tetragonal Ag4BCu2Sc2 (I4/mmm, No. 139) was studied in r2SCAN+SOC, where its formation energy equals 0.11 eV/atom.